DFT results

At the HISS level, the (001) facet of orthorhombic V11Fe (Immm) (6.2 Å film) shows a calculated electronic band gap of 0.00 eV. At the PET-OMat-S (machine-learned potential) level, trigonal Zn3S2Te (P3m1) shows a Voigt–Reuss–Hill shear modulus of 26.65 GPa, a Young's modulus (Voigt–Reuss–Hill average) of 68.92 GPa, a C11 of 96.72 GPa, a C12 of 34.51 GPa, a C13 of 32.04 GPa and a C33 of 109.8 GPa.